Computed values

compound, space group, method, E_form [eV per atom]
CoZn, "P-6m2, hexagonal", MACE-MPA-0 (machine-learned potential), 0.03
InGa4N2Sb3, "R3m, rhombohedral", PBEsol, 0.14